Crystal & Space group & Functional & Remark & Result \\
\hline
SnSc$_4$S$_7$ (tin scandium sulfide) & P$\bar{3}$m1 & LDA & - & hole eff. mass (directional harmonic avg.) 0.967 mₑ; Hill-averaged shear modulus G$_H$ 25.97 GPa; isotropic Young's modulus in the Voigt–Reuss–Hill (VRH) scheme 66.06 GPa; elastic constant C$_{11}$ 119.3 GPa; elastic constant C$_{12}$ 34.54 GPa \\
K$_2$CaI$_2$Br$_2$ & Cm & r²SCAN & doubtful & hole eff. mass (directional harmonic avg.) 1.647 mₑ \\
Cu$_3$Sc$_3$SiSe$_8$ & P$\bar{4}$ & WC & doubtful & hole eff. mass (directional harmonic avg.) 3.074 mₑ \\
Cd$_4$SnS$_5$ (cadmium tin sulfide) & Imm2 & PBEsol & - & hole eff. mass (directional harmonic avg.) 2.644 mₑ \\
CaAl2C2 & P-3m1 & LDA & - & hole eff. mass (directional harmonic avg.) 0.486 mₑ \\
LuBiV$_2$O$_8$ (lutetium bismuth vanadium oxide) & I$\bar{4}$ & HSE06 & doubtful & hole eff. mass (directional harmonic avg.) 1.547 mₑ \\
CsScS$_2$ (cesium scandium sulfide) & C2/c & r²SCAN & - & hole eff. mass (directional harmonic avg.) 1.619 mₑ \\
Mg$_2$AlNbO$_6$ (magnesium aluminum niobium oxide) & Fm$\bar{3}$m & PBEsol & doubtful & hole eff. mass (directional harmonic avg.) 1.406 mₑ \\